Calculated properties

Compound & Symmetry & System & Functional & Remark & Result \\
\hline
α-Ga2O3 & #167 & interstitial gold (Au_i) & G0W0@r2SCAN + r2SCAN relaxation energies & a lower state may be missing; spin-orbit coupling matters here, and is left out; less sure for a partly filled d or f shell; a charge may not be stable; the host's gap may be too narrow; the guest may have taken a host atom's site; not converged with the cell's size; not checked against measurements & (2+/+) double donor level above the valence band 2.40 eV \\
zinc blende BN & - & magnesium–carbon defect pair (MgB–CN), most favourable atomic arrangement for each defect charge & DD-r2SCAN & not checked against measurements & (0/−) acceptor level above the valence band 1.83 eV; pressure coefficient of ε(0/-1) − EV 5 meV/GPa; pressure coefficient of the energy separation from the (0/-1) level up to the CBM -2 meV/GPa \\
an extra Rh atom in amorphous TiSi2O6 & - & mean over cells' lowest sites & DD-PBE0 on r2SCAN geometries & not checked against measurements; a learned potential made the glass & (3+/2+) triple donor level above the valence band 2.56 eV; (2+/+) double donor level above the valence band 3.18 eV; (+/0) donor level above the valence band 4.93 eV; (0/−) acceptor level above the valence band 5.60 eV \\
wurtzite AlN & #186 & strontium-for-aluminum substitution (SrAl), net spin moment: 3 μB for charge +2, 2 μB for charge +1, metastable defect configuration for charge +1 & HSE06 & the spin is unsure & (2+/+) double donor level above the valence band 0.24 eV; (2+/+) double donor level below the conduction band 5.35 eV \\
monoclinic ZrO2 & #14 & lead-for-zirconium substitution (PbZr), μ_tot(q = -1) = 1 μB, μ_tot(q = -2) = 0 μB & HSE06 & one charge is never the lowest (negative U) & (−/2−) double acceptor level above the valence band 2.87 eV; (−/2−) double acceptor level below the conduction band 2.42 eV \\
ordered AlSb0.5As0.5 & #115 & fluorine-for-antimony substitution (FSb), alloy with an ordered atomic arrangement & r2SCAN+rVV10 with HSE06 band edges & a charge may not be stable; spin-orbit coupling matters here, and is left out & (2+/0) transition level above the valence band 0.19 eV; (2+/0) transition level below the conduction band 1.14 eV \\
c-Si & - & fluorine–bismuth defect pair (F_i–Bi_Si), μ_tot(q = +2) = 0 μB, μ_tot(q = +1) = 1 μB & DD-r2SCAN & one charge is never the lowest (negative U); the pair isn't bound at some charges & (2+/+) double donor level above the valence band 0.72 eV; (2+/+) double donor level below the conduction band 0.43 eV \\
tetragonal rutile SnO2 & - & iridium-for-tin substitution (IrSn), most favourable atomic arrangement for each defect charge & DD-r2SCAN & not checked against measurements & (+/0) donor level above the valence band 2.23 eV; pressure coefficient of ε(+1/0) − EV 9 meV/GPa; pressure coefficient of the energy separation from the (+1/0) level up to the CBM 45 meV/GPa \\
zircon (ZrSiO4) & - & vacant silicon site (VSi), net spin moment: 1 μB for charge -1, 0 μB for charge -2, metastable defect configuration for charge -2 & HSE06 & one charge is never the lowest (negative U) & (−/2−) double acceptor level above the valence band 3.76 eV; (−/2−) double acceptor level below the conduction band 2.70 eV \\
α-quartz SiO2 & - & sodium–nitrogen defect pair (Na_i–N_O), most favourable atomic arrangement for each defect charge & r2SCAN & not checked against measurements & (+/0) donor level above the valence band 1.74 eV; pressure coefficient of ε(+1/0) − EV 24 meV/GPa; pressure coefficient of the energy separation from the (+1/0) level up to the CBM 69 meV/GPa \\
ZnGaInO4 & #10 & zinc–tungsten defect pair (ZnGa–WIn), ordered-cation cell, In site, coordination number 6 (O), d_avg = 2.19 Å, M = 1 μB (q = +1), M = 2 μB (q = 0), metastable at q = +1 & r2SCAN & one charge would lose its carrier to a band; this method missed its lab check & (+/0) donor level above the valence band 2.08 eV; (+/0) donor level below the conduction band -0.29 eV \\
alpha-Al2O3 & #167 & rhenium-for-aluminum substitution (ReAl), μ_tot(q = -3) = 1 μB, μ_tot(q = -4) = 0 μB & HSE06 & one charge is never the lowest (negative U); an unsure charge correction & (3−/4−) transition level above the valence band 6.87 eV; (3−/4−) transition level below the conduction band 1.24 eV \\
normal spinel Al2MgO4 & - & cadmium-for-magnesium substitution (CdMg) & r2SCAN with HSE06 band edges + a polaron self-interaction correction & may be too deep; the host's gap may be too narrow & (+/0) donor level above the valence band 0.88 eV; (+/0) donor level below the conduction band 6.30 eV \\
additional Ti atom in organosilicate glass (SiCOH) with a 25% fraction of CH2 bridging groups & - & cell average, taking the minimum-energy configuration from each cell & r2SCAN+rVV10 on r2SCAN geometries & not checked against measurements; the glass is a bond-switching model & (2+/+) double donor level above the valence band 1.65 eV; (+/0) donor level above the valence band 3.29 eV \\
α-GaN & - & fluorine–arsenic defect pair (FN–AsN), net spin moment: 0 μB for charge +2, 1 μB for charge +1, metastable defect configuration for charge +2 & HSE06 & one charge is never the lowest (negative U) & (2+/+) double donor level above the valence band 2.44 eV; (2+/+) double donor level below the conduction band 0.78 eV \\
cubic diamond (C) & - & rhodium on a lattice site (RhC), μ_tot(q = +1) = 0 μB, μ_tot(q = 0) = 1 μB & r2SCAN & this method missed its lab check & (+/0) donor level above the valence band 2.47 eV; (+/0) donor level below the conduction band 1.89 eV \\
wurtzite ZnO & - & lead-for-zinc substitution (PbZn), μ_tot(q = +1) = 1 μB, μ_tot(q = 0) = 0 μB & r2SCAN & this method missed its lab check & (+/0) donor level above the valence band 0.59 eV; (+/0) donor level below the conduction band 0.66 eV \\
zinc blende InP & - & vacancy–tin defect pair (VIn–SnIn), most favourable atomic arrangement for each defect charge & r2SCAN & - & (−/2−) double acceptor level above the valence band 0.49 eV; pressure coefficient of ε(-1/-2) − EV -26 meV/GPa; pressure coefficient of the energy separation from the (-1/-2) level up to the CBM 111 meV/GPa \\
zinc-blende ZnS & F-43m & Al on Zn's site next to a vacancy of S, in its lowest form at each charge & r2SCAN & the pair may not be bound; not checked against measurements & (+/−) transition level above the valence band 1.99 eV; pressure coefficient of ε(+1/-1) − EV -38 meV/GPa; pressure coefficient of the energy separation from the (+1/-1) level up to the CBM 96 meV/GPa \\
CuAu-I Ga0.5Al0.5As & - & nickel-for-gallium substitution (NiGa), alloy with an ordered atomic arrangement & HSE06 & less sure for a partly filled d or f shell; a charge may not be stable; this method missed its lab check & (−/2−) double acceptor level above the valence band 1.59 eV; (−/2−) double acceptor level below the conduction band 0.25 eV \\
zinc blende GaAs & #216 & hydrogen–sulfur defect pair (H_i–S_As), most favourable atomic arrangement for each defect charge & HSE06 & the pair may not be bound & (2+/0) transition level above the valence band 0.33 eV; pressure coefficient of ε(+2/0) − EV -29 meV/GPa; pressure coefficient of the energy separation from the (+2/0) level up to the CBM 147 meV/GPa \\
trigonal YOF & - & chromium-for-yttrium substitution (CrY) & HSE06 & less sure for a partly filled d or f shell; the carriers may be the host's own; a charge may not be stable; the host's gap may be too narrow; this method missed its lab check & (3+/2+) triple donor level above the valence band 0.62 eV; (3+/2+) triple donor level below the conduction band 6.02 eV; (−/2−) double acceptor level above the valence band 6.00 eV; (−/2−) double acceptor level below the conduction band 0.64 eV \\
InAl7N8 & Cm & interstitial Pd, an ordered alloy & G0W0@r2SCAN + r2SCAN relaxation energies & a lower state may be missing; less sure for a partly filled d or f shell; the host's gap may be too narrow; not converged with the cell's size; not checked against measurements & (+/0) donor level above the valence band 1.69 eV \\
O interstitial in amorphous In-Ga-Zn-O (In:Ga:Zn = 2:1:2) & - & at a site where it rests at charge 0 as a peroxide ion, with O bonded to Zn at 1.99 Å, Zn at 2.05 Å, and O bonded to Ga at 2.10 Å, In at 2.24 Å, Zn at 2.25 Å & HSE06 & a learned potential made the glass; not checked against measurements, and a related check on crystals missed; one site in one model & (0/2−) transition level above the valence band 1.39 eV \\